Computed values

GGA-PBEsol run on tetragonal (P42/nmc) ZrO2 with La on 12.5% of the cation sites and Nb on 12.5% of the cation sites, stress-free, one quasi-random Zr24La4Nb4O64 cell (remark: the same calculation in r2SCAN+rVV10 missed its lab check; the polar phase is strongly distorted) finished: energy relative to the polar Pca21 phase = -41.7 meV per formula unit
HSE06 on r2SCAN+rVV10 geometries run on Cd:ZrO2 in the antipolar Pbca phase, 3.12 cation% Cd, with compensating V_O on 1.56% of O sites, stress-free, one quasi-random Zr31CdO63 cell (remark: not checked against measurements) finished: energy relative to the polar Pca21 phase = -6.6 meV per formula unit
GGA-PBEsol run on non-polar orthorhombic (Pbcn) ZrO2 with Sn on 18.8% of the cation sites, stress-free, one quasi-random Zr26Sn6O64 cell (remark: not checked against measurements) finished: energy relative to the polar Pca21 phase = 35.7 meV per formula unit
HSE06 on r2SCAN+rVV10 geometries run on scandium and niobium co-doped HfO2, antipolar orthorhombic phase (Pbca), at 12.5% and 12.5% of cation sites, respectively, stress-free, one quasi-random Hf24Sc4Nb4O64 cell (remark: not checked against measurements) finished: energy relative to the polar Pca21 phase = -10.3 meV per formula unit
r²SCAN run on lanthanum- and scandium-doped HfO2 in the nonpolar Pbcn o-phase (3.12% and 3.12% of cation sites, respectively) with a compensating oxygen deficiency of 1.56% of the O sites, stress-free, one quasi-random Hf30LaScO63 cell (remark: not checked against measurements) finished: energy relative to the polar Pca21 phase = 33.7 meV per formula unit
r2SCAN+rVV10 run on monoclinic (P21/c) Hf0.5Zr0.5O2 with In on 12.5% of the cation sites and Ta on 12.5% of the cation sites, stress-free, one quasi-random Hf12Zr12In4Ta4O64 cell (remark: not checked against measurements) finished: energy relative to the polar Pca21 phase = -27.7 meV per formula unit
r²SCAN run on tetragonal (P42/nmc) ZrO2 with La on 12.5% of the cation sites, Ge on 6.25% of the cation sites and compensating vacancies on 3.12% of the O sites, stress-free, one quasi-random Zr26La4Ge2O62 cell (remark: the same calculation in r2SCAN+rVV10 missed its lab check; the polar phase is strongly distorted; a more distorted form of the stress-free polar phase is lower; the tetragonal cell is distorted, and is tetragonal only on average) finished: energy relative to the polar Pca21 phase = -52.6 meV per formula unit
r²SCAN run on Fe:Hf0.5Zr0.5O2 in the antipolar Pbca phase, 12.5 cation% Fe, with compensating V_O on 3.12% of O sites, stress-free, one quasi-random Hf14Zr14Fe4O62 cell (remark: not checked against measurements) finished: energy relative to the polar Pca21 phase = 4.4 meV per formula unit